First-principles data

Crystal & Method & Height of Rh above the clean surface's top atoms [Å] & Displacement of Rh from the lattice site [Å] & Distance from Rh to the nearest Si [Å] & Distance from Rh to the nearest Mo [Å] & Bader charge of Rh [e] & Largest displacement of a host atom [Å] \\
\hline
substitutional Rh at the Mo site 2.4 Å below the Si-terminated (10-11) surface of hexagonal MoSi2 & rev-vdW-DF2 & -2.47 & 0.15 & 2.48 & 3.02 & -0.81 & 0.35 \\